Computed values

underdense amorphous InGaZnO4 of density 4.75 g/cm³, O atom (bonded to 1 In, 1 Ga and 1 Zn; 3.46 Å from the defect) at an O vacancy holding two H (charge +2; as one H on metal and a hydroxyl; the missing O was bonded to 1 In and 3 Zn; nearest metals Zn at 1.9 Å, In at 1.9 Å, Zn at 2.0 Å, Zn at 3.1 Å and Zn at 3.2 Å) by r²SCAN (remark: such values missed their lab check; a learned potential made the glass) → quadrupole coupling C_Q of ¹⁷O 5.19 MHz, field-gradient asymmetry η 0.67